Co at the Ni position in orthorhombic NiSnSb (nickel tin antimonide) (space group Pmn21) (1 out of 8) was studied in PBEsol, where its density of states within about 0.4 eV of the Fermi level equals 0.404 states/eV per atom.
Within mTASK, the (001) surface of SrPd5Bi2 (space group Immm) (17.2 Å film) is found to have a computed band gap of 0.00 eV.
Pt at the Pd position (site 2 of 4) in tetragonal Pd9Cu2Bi intermetallic (space group P4/mmm) (1 out of 18) was studied in r2SCAN+rVV10, where its density of states within about 0.4 eV of the Fermi level equals 0.789 states/eV per atom.
A neutral O vacancy (2-fold site) in rhombohedral Sr3Cr2O8 (strontium chromium oxide) (space group R-3m) (26 atoms per supercell) was studied in r2SCAN, where its mean outward shift of the defect site's first shell of neighbours equals 0.114 Å and its largest shift of a host atom equals 0.114 Å.
Within optB88-vdW, monoclinic NbW3SSe7 (space group Pm) is found to have a density of states within about 0.4 eV of the Fermi level of 0.350 states/eV per atom.
A neutral Sc-on-Ga antisite (site 1 of 2) in trigonal ScIn3Ga2N6 (scandium indium gallium nitride) (space group P3m1) (36-atom cell, μi = μi(pure element)) was studied in r2SCAN, where its defect formation energy equals -2.88 eV.
Within MACE-MPA-0 (machine-learned potential), the (100) facet of tetragonal Cu3In intermetallic (space group I4/mmm) (film 9.5 angstroms in thickness) is found to have a surface energy of 1.07 J/m².
W4STe7 (space group P1) was studied in r2SCAN+rVV10, where its lattice constant a equals 3.489 Å, its lattice constant b equals 6.037 Å and its lattice constant c equals 14.56 Å.